Computed values

rVV10 run on HfMoS4 (R3m) finished: bulk modulus B_0 = 50 GPa
r2SCAN meta-GGA run on Al3Ga2Sb2As3 (Cm), +1% biaxial strain in the (001) plane, other dimensions held finished: strain energy = 2.428 meV atom⁻¹, average in-plane stress (σ_xx + σ_yy)/2 (tensile > 0) = 1.510 GPa
M06-SX run on gadolinium tantalate (GdTaO4) (P2/c, #13), +4.5% shear strain between [010] and [100] finished: largest on-site spin moment = 6.889 μ_B
r2SCAN meta-GGA run on Zr2Ti3WC6 (P4/mmm, #123) finished: volume = 11 Å³/atom
DFT (PBEsol) run on Ru3ZnSiGe (I4/mmm, #139) finished: ΔE_f = -0.3 eV per atom
TM run on Pb2GeSn (R-3m) finished: density of electronic states g(E) within roughly 0.2 eV on either side of the Fermi level = 0.198 states/eV per atom
HSE06 hybrid DFT run on rock-salt gallium nitride (Fm-3m, #225) finished: unit-cell edge length a = 4.209 Å, theoretical density = 7.458 g/cc, mean nearest-neighbor separation = 2.105 Å, minimum first-shell distance around Ga = 2.105 Å, maximum distance from Ga to its first-shell neighbors = 2.105 Å [measured: GaN (hexagonal, P63mc): density = 6.1 g/cm³ (293 K)]
r²SCAN+SOC run on MgCd3S2Se2 (R3m, #160), -2% biaxial strain in the (0001) plane finished: strain energy = 7.386 meV atom⁻¹, average in-plane stress (σ_xx + σ_yy)/2 (tensile > 0) = -2.888 GPa